* rhombohedral In2Al3P2As3 (space group R3m, #160), (11-20) surface, 6.2-Å-thick slab: SevenNet-l3i5 (machine-learned potential) γ_surf 0.62 J/m²
* ThCr2Si2-type LaCo2P2, (101) surface, 10.6-Å-thick slab: PBEsol γ_surf 1.52 J/m²